r2SCAN run on rhombohedral LiNbO3 (R3c, rhombohedral), Ga on the Li site (GaLi) finished: unpaired-electron count n_unp at a net charge of +2 = 0.0, unpaired-electron count n_unp at a net charge of +1 = 1
r2SCAN run on Al7N8Sc (Cm, monoclinic), Ge on the Al site (GeAl), atomically ordered alloy, substitution at the 2a Wyckoff site, 4 neighbouring N atoms, average site–N distance 1.91 Å finished: unpaired-electron count n_unp at a net charge of +1 = 0.0, unpaired-electron count n_unp at a net charge of 0 = 1, unpaired-electron count n_unp at a net charge of -1 = 0.0, unpaired-electron count n_unp at a net charge of -2 = 1